Q: What does BLYP give for tetragonal SnSi6C in P-42m, tetragonal?
A: The formation energy is 0.3 eV per atom.

Q: What does LDA give for tetragonal Ti2WAl in P4/mmm, tetragonal?
A: The bulk modulus is 162 GPa.

Task: estimate the PBEsol result for MgTiRhGa in F-43m.
Answer: electron effective mass 1.60 electron masses

Q: What does HSE06 give for monoclinic OsGaOCl4 in C2/m, monoclinic?
A: The theoretical band gap is 0.0 eV.

Task: estimate the r²SCAN+D3(BJ) result for wurtzite gallium monophosphide.
Answer: static dielectric constant 11
As measured, GaP (zincblende, F-43m) has a static permittivity of 11.1 (300 K).

Task: estimate the PBEsol result for SrHfO3 in Imma.
Answer: theoretical band gap 4.0 eV
As measured, SrHfO3 (cubic perovskite, Pm-3m) has a band gap of 6.1 eV.

Task: estimate the PBEsol result for VFeSb in P63/mmc (+3% uniaxial strain along [1-100], other dimensions held).
Answer: density of states within about 0.2 eV of the Fermi level 1.402 states/eV per atom, energy relative to the unstrained cell 10.76 meV/atom and uniaxial stress, positive in tension 7.735 GPa

Task: estimate the HSE06 result for monoclinic Mg2SnPb3As4 in Pm, monoclinic.
Answer: volume 26 Å³ per atom

Task: estimate the Vashishta (force field) result for indium monophosphide (sheared by +1.8% between the [001] and [110] axes).
Answer: lowest optical phonon at the zone centre (negative if imaginary) 318.5 cm⁻¹

Q: What does r2SCAN give for tetragonal Ga2AlN3 in I-4m2, tetragonal (at 5 gigapascals)?
A: The volume is 11 Å³ per atom.

Task: estimate the PBEsol result for trigonal Cs2AgRhCl6 in P-3m1, trigonal (-2% (10-10) biaxial strain).
Answer: volume 28 Å³ per atom

Task: estimate the rev-vdW-DF2 result for 1T-hafnium(IV) sulfide (uniaxial strain ∥ [11-20]: -3%).
Answer: energy relative to the unstrained cell 9.272 meV/atom and uniaxial stress, positive in tension -4.497 GPa

Task: estimate the PET-OMat-S (machine-learned potential) result for orthorhombic Pd3ZnO6 in Cmmm, orthorhombic.
Answer: bulk modulus 172 GPa

Task: estimate the PET-OMAD-S (machine-learned potential) result for monoclinic Ta3NbAsN3 in Cm, monoclinic.
Answer: shear modulus (Hill average) 149.8 GPa, Young's modulus (Hill average) 378.7 GPa, Poisson's ratio (Hill average) 0.264, longitudinal speed of sound in a polycrystal 6.059 km/s, transverse speed of sound in a polycrystal 3.432 km/s and elastic Debye temperature 492.4 K

Q: What does SevenNet-l3i5 (machine-learned potential) give for trigonal AgSnGaF6 in P3, trigonal (-1.5% (0001) biaxial strain)?
A: The energy relative to the unstrained cell is 1.637 meV/atom and the mean in-plane stress, positive in tension is -1.175 GPa.

Q: What does LC-ωPBE give for trigonal Al3PSb2 in P3m1, trigonal (uniaxial strain ∥ [0001]: -1.6%)?
A: The theoretical smallest direct gap is 5.437 eV.